Computed values

Pd8Sn2Sb (Immm, no. 71); DFT (r2SCAN); mean Pd Bader volume 17.0 Å³; mean Sn Bader volume 15.9 Å³; mean Sb Bader volume 17.4 Å³
YBi2O4Br (P4/mmm); DFT (r2SCAN); mean Y Bader volume 12.1 Å³; mean Bi Bader volume 20.2 Å³; mean O Bader volume 13.5 Å³; mean Br Bader volume 32.9 Å³
Sc4NiIrCu2 (R-3m); DFT (r2SCAN); mean Sc Bader volume 10.8 Å³; mean Ni Bader volume 22.2 Å³; mean Ir Bader volume 28.0 Å³; mean Cu Bader volume 19.3 Å³
Na2CdZn2O4 (C2/m, no. 12); DFT (r2SCAN); mean Na Bader volume 8.7 Å³; mean Cd Bader volume 14.4 Å³; mean Zn Bader volume 12.8 Å³; mean O Bader volume 15.6 Å³
Sr2MgPt2Al (Ibam, no. 72); DFT (r2SCAN); mean Sr Bader volume 21.3 Å³; mean Mg Bader volume 6.7 Å³; mean Pt Bader volume 43.3 Å³; mean Al Bader volume 8.4 Å³
Fe3Zn4 (P63/m, no. 176); DFT (r2SCAN); mean Fe Bader volume 12.5 Å³; mean Zn Bader volume 13.0 Å³
CeCu4Hg (F-43m, no. 216); DFT (r2SCAN); mean Ce Bader volume 18.3 Å³; mean Cu Bader volume 13.5 Å³; mean Hg Bader volume 21.7 Å³
Y6CuBr10 (P-1, no. 2); r2SCAN+rVV10; mean Y Bader volume 16.4 Å³; mean Cu Bader volume 32.6 Å³; mean Br Bader volume 37.4 Å³
Zr4NbAl3 (P4/mmm); DFT (r2SCAN); mean Zr Bader volume 17.5 Å³; mean Nb Bader volume 22.5 Å³; mean Al Bader volume 21.3 Å³
SrZnOS (Pbca, no. 61); DFT (r2SCAN); mean Sr Bader volume 18.2 Å³; mean Zn Bader volume 12.6 Å³; mean O Bader volume 16.3 Å³; mean S Bader volume 30.8 Å³
PaCl5 (C2/c, no. 15); r2SCAN+rVV10; mean Pa Bader volume 17.3 Å³; mean Cl Bader volume 31.3 Å³
TmZn2 (Imma); DFT (r2SCAN); mean Tm Bader volume 16.6 Å³; mean Zn Bader volume 20.0 Å³
Al(SeO4)F (C2/c, no. 15); DFT (r2SCAN); mean Al Bader volume 3.1 Å³; mean Se Bader volume 7.6 Å³; mean O Bader volume 15.0 Å³; mean F Bader volume 12.7 Å³
Ba2IrSi (R3m, no. 160); r2SCAN+rVV10; mean Ba Bader volume 44.8 Å³; mean Ir Bader volume 30.1 Å³; mean Si Bader volume 18.3 Å³
PbBiBr5 (P21/m); r2SCAN+rVV10; mean Pb Bader volume 24.5 Å³; mean Bi Bader volume 21.9 Å³; mean Br Bader volume 35.3 Å³
YCuIn (Pmma, no. 51); DFT (r2SCAN); mean Y Bader volume 16.6 Å³; mean Cu Bader volume 20.2 Å³; mean In Bader volume 26.6 Å³
V2Cr8Fe (C2/m, no. 12); DFT (r2SCAN); mean V Bader volume 11.6 Å³; mean Cr Bader volume 13.0 Å³; mean Fe Bader volume 14.2 Å³
Y2InAl2 (P4/mbm); DFT (r2SCAN); mean Y Bader volume 18.0 Å³; mean In Bader volume 33.3 Å³; mean Al Bader volume 24.8 Å³
Y7S (Cmcm, no. 63); DFT (r2SCAN); mean Y Bader volume 29.7 Å³; mean S Bader volume 27.7 Å³
Mn2Pt2O7 (Fd-3m, no. 227); r2SCAN+U; mean Mn Bader volume 9.1 Å³; mean Pt Bader volume 12.4 Å³; mean O Bader volume 10.7 Å³
Pt3SnSb5 (P2/m, no. 10); DFT (r2SCAN); mean Pt Bader volume 23.5 Å³; mean Sn Bader volume 22.1 Å³; mean Sb Bader volume 24.2 Å³
Zr4SnSbN2 (P-6m2); DFT (r2SCAN); mean Zr Bader volume 14.2 Å³; mean Sn Bader volume 28.8 Å³; mean Sb Bader volume 27.5 Å³; mean N Bader volume 13.1 Å³
CsMnAmSe3 (Cmcm, no. 63); r2SCAN+rVV10; mean Cs Bader volume 38.4 Å³; mean Mn Bader volume 14.5 Å³; mean Am Bader volume 21.1 Å³; mean Se Bader volume 37.9 Å³
BiTeBr (P3m1, no. 156); r2SCAN+rVV10; mean Bi Bader volume 26.0 Å³; mean Te Bader volume 41.8 Å³; mean Br Bader volume 37.4 Å³